| Compound | Symmetry | System | Method | EA [eV] |
|---|---|---|---|---|
| Ga3AlN3P | Cm | (010) surface, 8.3 Å film | r2SCAN meta-GGA | 3.6 |